{"compound": "rhombohedral molybdenum diboride", "system": "Sc incorporated on the Mo sublattice, 1-in-8 replacement", "method": "r²SCAN", "substitution energy [eV]": -0.70}
{"compound": "ScFeC2", "space_group": "P4/nmm", "system": "Mo substituting for Fe, 1 in 8", "method": "PET-OMat-S (machine-learned potential)", "substitution energy [eV]": 1.38}
{"compound": "Hf2NbS3Te3", "space_group": "P3m1, trigonal", "system": "Sb incorporated on the Te sublattice (site 2 of 3), 1-in-12 replacement", "method": "PET-OMAD-S (machine-learned potential)", "remark": "doubtful: it includes the strain energy of another functional's geometry", "substitution energy [eV]": 1.08}
{"compound": "MoAl4 intermetallic", "space_group": "P1, triclinic", "system": "Si incorporated on the Al sublattice (site 2 of 7), 1-in-24 replacement", "method": "optB88-vdW", "remark": "doubtful: it includes the strain energy of another functional's geometry", "substitution energy [eV]": 0.28}
{"compound": "Ga6P4AsSb", "space_group": "Pm, monoclinic", "system": "Si incorporated on the As sublattice, 1-in-4 replacement", "method": "r²SCAN", "substitution energy [eV]": 1.26}
{"compound": "VPt4SSe9", "space_group": "P3m1, trigonal", "system": "Te incorporated on the Se sublattice (site 8 of 9), 1-in-27 replacement", "method": "r²SCAN+rVV10", "remark": "doubtful: it includes the strain energy of another functional's geometry", "substitution energy [eV]": 0.16}
{"compound": "RhSbS3", "system": "Ir incorporated on the Rh sublattice in a sheet, 1-in-8 replacement", "method": "PET-OMat-S (machine-learned potential)", "substitution energy [eV]": 0.31}
{"compound": "Cu2CoGeS4 (copper cobalt germanium sulfide)", "space_group": "I-42m, tetragonal", "system": "Ga incorporated on the Ge sublattice, 1-in-4 replacement", "method": "MACE-MPA-0+D3(BJ) (machine-learned potential)", "remark": "not the ground state", "substitution energy [eV]": -0.78}